O vacancy plus F close to the interface between amorphous HfO2 and a WS2 monolayer, 1.1 angstroms inside the HfO2 (amorphous) from interface 1 | r2SCAN+rVV10 (remark: one site in one model; the defect moves or rebonds away from this site; a lower structure may be missing; not checked against measurements) | ΔE_pass vs. F2 molecules, Fermi level at the monolayer WS2 midgap (exothermic < 0) -4.21 eV | passivation reaction energy (negative if exothermic) from HF, releasing 1/2 H2 (Fermi level at mid-gap of monolayer WS2) -1.39 eV